Calculated properties

When gaseous AuF (name: gold monofluoride) is calculated with ωB97X-D3(BJ), the Au-F distance is 1.952 Å.

We ran harmonic transition-state theory on RPBE//rev-vdW-DF2 on the reaction SiF3N(CH3)2* → SiF2N(CH3)2* + F* on Si-terminated tetragonal MoSi2(112) (remark: the reactant is unbound in this method, so this means little) and found that its log10 of the forward rate constant in s⁻¹ (200 °C) is 3.9, its log10 of the forward rate constant in s⁻¹ (300 °C) is 5.2 and its log10 of the forward rate constant in s⁻¹ (400 °C) is 6.1.

We ran rev-vdW-DF2//r²SCAN+rVV10 on AlMe3 adsorbed on bare amorphous InGaZnO4 (coverage 0.86 per nm², reacted: split into AlC2H6 (on O and Zn) and CH3 (on In), 1 Al-C bond opened) (remark: not checked against measurements; one small patch, and a learned potential made the glass; counts from the monomer, though the vapour can be largely dimers; other products may be lower) and found that its reactive adsorption energy from the gas (negative if exothermic) is -3.37 eV.

We ran harmonic transition-state theory on RPBE//rev-vdW-DF2 on decomposition of surface-bound CH into carbon and H adatoms on Pt(111) and found that its log10 of the forward rate constant in s⁻¹ (200 °C) is -0.1, its log10 of the forward rate constant in s⁻¹ (300 °C) is 2.2, its log10 of the forward rate constant in s⁻¹ (400 °C) is 3.9 and its log10 of the backward rate constant in s⁻¹ (300 °C, per site at unit coverages) is 6.4.

We ran RPBE//rev-vdW-DF2 on CH* → C* + H* on the Si-terminated (10-12) surface of NbSi<sub>2</sub> (remark: not checked against measurements) and found that its reaction energy (each species adsorbed separately) is 0.72 eV.

When C in place of one Si atom in the top plane of the Si-terminated C49-TiSi2(021) surface (axes a < c < b) is calculated with BEEF-vdW on rescaled rev-vdW-DF2 geometries (remark: the same calculation in rev-vdW-DF2 missed its lab check on pure metals; the real surface would probably be partly covered by its own adatoms), the substitution energy (C taken from gaseous CH4 minus 2 H2, Si returned to solid Si) is 2.11 eV and the segregation energy (from the like site 5.4 Å deep, negative if this site is favored) is -0.91 eV.

When gaseous Zn(acac)2(SMe2) (acac: acetylacetonato) is calculated with PBE0-D3(BJ), the shortest Zn-O distance (centre to ligand) is 1.981 Å, the longest Zn-O distance (centre to ligand) is 2.028 Å, the Zn-S distance (centre to ligand) is 2.531 Å, the intrinsic atomic orbital charge on the central Zn is 1.49 e and the Bader charge on the central Zn is 1.36 e.

We ran HSE on an Al atom (bonded to 3 O at 1.75 to 1.77 Å and 1 F at 1.83 Å; bonded to the added F; 0.5 Å into the amorphous Al2O3 from the interface) at an O vacancy with added F (charge +1; 0.9 Å into the amorphous Al2O3 from the interface) in a stack of a-Al<sub>2</sub>O<sub>3</sub> on (-201)-oriented β-Ga<sub>2</sub>O<sub>3</sub> (remark: one small model of the interface; the glass has partly ordered) and found that its intrinsic-atomic-orbital (IAO) charge of Al (ground state) is 1.39 e.

We ran r²SCAN ΔSCF on a defect pair of a selenium substitutional and a fluorine interstitial defect (Se<sub>Si</sub>–F<sub>i</sub>) in silicon-I (charge +1, atom: F with 1 Si at 1.62 Å, part of the defect) (remark: such values missed their lab check, which had only other elements; one k-point can split like atoms by about 0.3 eV) and found that its core-level F 1s binding-energy shift (relative to interstitial F at charge +1) is -2.09 eV, its initial-state part of the F 1s shift (relative to interstitial F at charge +1) is -2.26 eV and its final-state (screening) part of the F 1s shift (relative to interstitial F at charge +1) is 0.17 eV.

We ran HSE on amorphous gallium zinc oxide (5:1 Ga:Zn) with one O replaced by Cl (O site originally coordinated by three Ga atoms at 1.83, 1.84 and 1.92 Å) (remark: a learned potential made the glass; not checked against measurements; one site in one model) and found that its reaction energy of filling the O vacancy (negative if favourable) (from ½Cl2, charge 0 when empty and +1 when filled, Fermi level at the conduction band minimum) is 0.40 eV and its reaction energy of filling the O vacancy (negative if favourable) (from ½Cl2, charge +2 when empty and +1 when filled, Fermi level at the conduction band minimum) is -2.12 eV.

When gaseous BH2⁻ (triplet, anion of: boron dihydride) is calculated with B2GP-PLYP-D3(BJ)//ωB97X-D3(BJ) (remark: a ground state's spin is unsure), the electronic energy of the singlet relative to the triplet is 0.08 eV.

We ran rev-vdW-DF2 on Y adatom on free-standing 1H-TaS<sub>2</sub> monolayer with a Ta monovacancy (at the energy maximum along the penetration reaction coordinate) and found that its distance from the sheet's mid-plane is 2.36 Å, its Bader charge of Y is 1.86 e, its Hirshfeld moment of Y is 0.00 μB, its net spin moment is 0 μB, its shortest Y-S distance is 2.48 Å and its deformation energy of the sheet is 1.15 eV.